| Crystal | System | Functional | Remark | Result |
|---|---|---|---|---|
| aqueous-phase Si–C bond cleavage by H2O in a Si(OH)3-CH3 cluster model of low-k organosilicate glass | 4 additional explicit water molecules, pure water, direct pathway without an adduct | LC-ωPBE-D3(BJ)/SMD//B3LYP-D4 | this method missed its lab check | activation free energy at 25 °C (largest rise from the reactants or any earlier minimum) 212.0 kJ mol⁻¹; common logarithm of the transition-state theory (TST) rate per bond per second in pure water at 25 °C -24.4 |
| aqueous Si(SiH3)3-H + OH⁻ reaction (Si-H cleavage, Si cluster model) | no extra explicit waters, [etchant] = 1 mol/L, by an associative mechanism | LC-ωPBE-D3(BJ)/SMD//B3LYP-D4 | this method missed its lab check; with so few waters the barrier may be far off | activation free energy at 25 °C (largest rise from the reactants or any earlier minimum) 38.4 kJ mol⁻¹; log10 of the Eyring rate constant per bond (s⁻¹) at 25 °C and 1 M etchant 6.1 |
| reaction of H3PO4 in water that cleaves the Hf–N bond of Hf(NH2)3–NHHf(NH2)3, a cluster model of N-rich Hf nitride | 3 additional explicit water molecules, 1 M etchant, pathway in which the metal first binds the incoming group | r²SCAN-D4/SMD//B3LYP-D4 | this method missed its lab check; the metal has fewer neighbors than in many solids, so may react far more easily than its film; the metal may hold too few waters; ωB97M-V's barriers on metals are below measured ones; forms with a further bridge, which can be much lower, were left out | ΔG‡ at 25 °C (maximum rise in G from the reactants or any prior on- or off-path minimum) 71.1 kJ mol⁻¹; log10 of the Eyring rate constant per bond (s⁻¹) at 25 °C and 1 M etchant 0.3 |
| the aqueous oxidation of the Si-H bond of SiH2(SiH3)-H (a cluster model of silicon) by peracetic acid | 3 further explicit waters, etchant at 1 mol/L, one-step oxidation | r²SCAN-D4/SMD//B3LYP-D4 | this method missed its lab check; another saddle is lower in this method | activation free energy at 25 °C (largest rise from the reactants or any earlier minimum) 94.4 kJ mol⁻¹; log10 of the Eyring rate constant per bond (s⁻¹) at 25 °C and 1 M etchant -3.7 |
| the aqueous cleavage of the Si-C bond of Si(OH)F2-CH3 (a cluster model of a low-k organosilicate) by F⁻ with NH4⁺ | 3 further explicit waters, etchant at 1 mol/L, its parts already together, an alternative to the lowest path found, associative path | DLPNO-CCSD(T)/CBS//B3LYP-D4 plus ωB97M-V/SMD solvation | this method missed its lab check | activation free energy at 25 °C (largest rise from the reactants or any earlier minimum) 162.8 kJ mol⁻¹ |
| SiON wet-etch step in which H2PO4⁻ cleaves the Si-N bond of the model cluster Si(OSiH3)2(NH2)-NHSiH3 in water | associative pathway, 3 additional explicit waters, etchant concentration 1 mol/L | ωB97M-V/SMD//B3LYP-D4 | this method missed its lab check; probably overstates the barrier, as another protonated group would leave first; ωB97M-V's Si-N barriers are far below those from measured etch rates | activation free energy at 25 °C (largest rise from the reactants or any earlier minimum) 44.1 kJ mol⁻¹; log10 of the Eyring rate constant per bond (s⁻¹) at 25 °C and 1 M etchant 5.1 |
| the aqueous cleavage of the Si-O bond of SiF-O at a corner of the prism Si6O9, on the edge between its two triangles, whose other corners bear H (a cluster model of SiO2) by HF with H3O⁺ | 3 further explicit waters, etchant at 1 mol/L, its parts already together, associative path | r²SCAN-D4/SMD//B3LYP-D4 | this method missed its lab check | activation free energy at 25 °C (largest rise from the reactants or any earlier minimum) 66.3 kJ mol⁻¹; log10 k (Eyring, per bond, k in s⁻¹, 25 °C, 1 M preassociated etchant) 1.2 |
| aqueous reaction of HF2⁻ and NH4⁺ with Si(NH2)2(OH)-N(SiH3)2 (a model cluster for Si3N4) that breaks the Si–N bond | 3 additional explicit water molecules, 1 M preassociated etchant, associative pathway | PBE0-D3(BJ)/SMD//B3LYP-D4 | this method missed its lab check; probably overstates the barrier, as another protonated group would leave first; another path, with a much lower barrier, may be taken instead; ωB97M-V's Si-N barriers are far below those from measured etch rates | activation free energy at 25 °C (largest rise from the reactants or any earlier minimum) 73.6 kJ mol⁻¹; log10 k (Eyring, per bond, k in s⁻¹, 25 °C, 1 M preassociated etchant) -0.1 |